With scalar-relativistic r2SCAN, we obtain for an isolated system of one neutral beryllium atom and one neutral aluminum atom (lowest electronic state found, positive if the Al end is positive) a net electric dipole at a pair distance of 1.2 Å of 0.54 D, a net electric dipole at a pair distance of 1.3 Å of 0.42 D, a net electric dipole at a pair distance of 1.4 Å of 0.28 D, a net electric dipole at a pair distance of 1.5 Å of 0.14 D, a net electric dipole at a pair distance of 1.6 Å of 0.03 D and a net electric dipole at a pair distance of 1.8 Å of -0.08 D.
With DD-RSH-CAM, we obtain for As on Zr's site in HfZrO4 (P21) (an ordered alloy) a shortest As–O separation, defect charge +1 of 1.78 angstrom, an off-centre displacement of the As atom at charge +1 of 0.27 angstrom, a shortest As–O separation, defect charge -1 of 1.80 angstrom and an off-centre displacement of the As atom at charge -1 of 0.44 angstrom.
Calculations on one Al atom on a free-standing pristine ZrS2 monolayer with the octahedral 1T structure (where it lands, in a periodic sheet of 48 atoms) with r2SCAN+rVV10 yield an ε_HOMO relative to E_vac on the atom's side of -5.10 eV and a LUMO energy relative to the vacuum level on the atom's side of -5.03 eV.
With PBEsol on r2SCAN geometries, we obtain for the double Shockley stacking fault (5,1) on (0001) in silicon carbide (SiC) (P6_3mc, #186) (6H polytype, Zhdanov numbers counted towards the Si face) (remark: not checked against measurements) a planar fault energy of 24.3 mJ/m².
With B2GP-PLYP-D3(BJ)//ωB97X-D3(BJ), we obtain for the gas-phase dissociative ionization e⁻ + SiF3I → SiF2I⁺ + F + 2 e⁻ (remark: not checked against measurements) a thermochemical threshold Eth(0 K) of 14.75 eV.
With r²SCAN, we obtain for an O atom (of a hydroxyl; neighbours Ga at 1.88 Å (which has 4 O), In at 2.13 Å (5 O); H at 0.972 Å; 0.97 Å from the defect) at interstitial H (charge -1; as a hydroxyl; nearest metals Ga at 2.3 Å, In at 2.7 Å, Ga at 2.9 Å, In at 2.9 Å and Ga at 2.9 Å) in amorphous 2:2:1 indium-gallium-zinc oxide (remark: such values missed their lab check; a learned potential made the glass; metals trap two of the electrons, and in HSE06 such forms are almost never as stable as charge +1; the sign means little, as η is near 1) a ¹⁷O C_Q of 6.68 MHz and an asymmetry parameter η of the electric field gradient tensor of 0.82.
Calculations on gaseous RuF2(NH2) (name: amidodifluororuthenium) with ωB97M-V without VV10//ωB97X-D3(BJ) (remark: not checked against measurements; a ground state's spin is unsure) yield a rotationally averaged electronic polarisability in the static limit of 6.70 Å^3.
Calculations on the reaction N-H* + N-Hf(NEtMe)3* → (N)2Hf(NEtMe)2* + HNEtMe (later ligand exchange; following N-H* + Hf(NEtMe)4 → N-Hf(NEtMe)3* + HNEtMe; the grafted Hf is bonded to one NH and one NH2 of the surface) on β-Si3N4(0001) with 6.0 surface NH2 and 6.0 surface NH species per square nanometre (1.50 nm² cell) with transition-state theory on rev-vdW-DF2//r2SCAN+rVV10 (remark: r2SCAN+rVV10 missed its lab check on barriers) yield a log10 of k in 1/s for the activated step at a temperature of 100 °C of 5.8, a log10 of k in 1/s for the activated step at a temperature of 200 °C of 7.3, a log10 of k in 1/s for the activated step at a temperature of 300 °C of 8.3 and a log10 of k in 1/s for the activated step at a temperature of 400 °C of 9.0.
With harmonic transition-state theory on r2SCAN+rVV10//rev-vdW-DF2, we obtain for the reaction Ni(CH2CHCH2)* → Ni* + CH2CHCH2* on Ni/Si-terminated NiSi(111) (remark: the same calculation in rev-vdW-DF2 missed its lab check on barriers; the saddle has no imaginary mode on a rigid slab) a log10 of the forward rate constant in s⁻¹ at 200 °C of 2.5, a log10 of the forward rate constant in s⁻¹ at 300 °C of 4.3, a log10 of the forward rate constant in s⁻¹ at 400 °C of 5.5 and a log10 of the backward rate constant in site⁻¹ s⁻¹ at 300 °C and unit coverages of -0.9.
With LAK, we obtain for CaAg (Cmcm, #63) (r2SCAN structure, axes a < c < b) a product of bulk resistivity and electron mean free path for current along a, with constant mean free path of 16.4 ×10⁻¹⁶ Ω m², a product of bulk resistivity and electron mean free path for current along b, with constant mean free path of 14.9 ×10⁻¹⁶ Ω m², a ρλ along the c axis at constant λ of 10.1 ×10⁻¹⁶ Ω m² and a ρ×λ figure of merit (constant mean free path, from the isotropic average of the conductivity tensor) of 13.2 ×10⁻¹⁶ Ω m².
With GGA-PBEsol, we obtain for Pca2₁ Hf0.5Zr0.5O2 with 6.25% Sc on cation sites, compensated by vacancies on 1.56% of O sites ((001) film at -2% biaxial strain, one quasi-random Hf15Zr15Sc2O63 cell, single domain, axis 1 the long one and 3 along the polarization as counted from fluorite) (remark: not checked against measurements) a second-order elastic constant C11 of 425 GPa, a second-order elastic constant C22 of 388 GPa, a second-order elastic constant C33 of 409 GPa, a second-order elastic constant C23 of 149 GPa, a second-order elastic constant C13 of 139 GPa and a second-order elastic constant C12 of 195 GPa.
Calculations on rock-salt MgO with 1 Be for Mg in 16 formula units ((111) film clamped to the lattice of VN, space group Cm, pseudocubic axes a ≤ b ≤ c, single domain at 0 K and fixed strain) with r2SCAN+rVV10 with PBEsol's Born charges and ε∞ (remark: not checked against measurements; r2SCAN+rVV10 misses the rise in permittivity seen in real (Be,Mg)O films) yield a large-signal εr (E ⊥ film plane, ±1 MV/cm) of 9.91, an induced out-of-plane polarisation at a field of 1 MV/cm, in the stiffer sense of 0.79 μC/cm2 and an out-of-plane Wst at 1 MV/cm (stiffer field polarity) of 0.39 J/cm³.